Computed values

DFT (r2SCAN) predicts that MoCo3Al2 (P4/mmm) has a modulus of the aluminum nuclear quadrupole coupling e²Qq/h of 0.384 MHz and a highest Al NQR frequency of 0.115 MHz.

r²SCAN+U gives BaSrCoF6 (P-31c, no. 163) a modulus of the strontium nuclear quadrupole coupling e²Qq/h of 56.1 MHz, a highest Sr NQR frequency of 9.35 MHz, a zz component of the Co electric-field-gradient tensor in its principal axis system of 9.56 ×10²¹ V/m², an asymmetry parameter η of the Co EFG tensor of 0.00, a modulus of the cobalt nuclear quadrupole coupling e²Qq/h of 97.1 MHz and a highest Co NQR frequency of 20.8 MHz.

DFT (r2SCAN) predicts that Ba2MgAg (Cmcm, no. 63) has a modulus of the magnesium nuclear quadrupole coupling e²Qq/h of 2.59 MHz, a highest Mg NQR frequency of 0.734 MHz, a zz component of the Ag electric-field-gradient tensor in its principal axis system of -5.34 ×10²¹ V/m² and an asymmetry parameter η of the Ag EFG tensor of 0.09.

DFT (r2SCAN) predicts that Nb2Mn3Co (P63/mmc) has a modulus of the manganese nuclear quadrupole coupling e²Qq/h of 11.7 MHz, a highest Mn NQR frequency of 3.29 MHz, a zz component of the Co electric-field-gradient tensor in its principal axis system of -4.22 ×10²¹ V/m², an asymmetry parameter η of the Co EFG tensor of 0.09, a modulus of the cobalt nuclear quadrupole coupling e²Qq/h of 42.8 MHz and a highest Co NQR frequency of 9.17 MHz.